First-principles data

TiVAl2 (I4/mmm), (100) surface, 9.6 Å film
functional: r2SCAN+D3(BJ)-ATM
E_vac − EF: 4.2 eV

Ru2CoCuAl4 (P4mm), (110) surface, 10.5 Å film
functional: HSE06
remark: doubtful
E_vac − EF: 4.8 eV

Nb2BAs(11-20) surface (P6_3/mmc, No. 194), 8.4 Å thick
functional: r2SCAN+D3(BJ)
E_vac − EF: 4.1 eV

CuAu2(001) surface (I4/mmm, No. 139), 11.0 Å thick
functional: PBEsol
remark: doubtful
E_vac − EF: 5.1 eV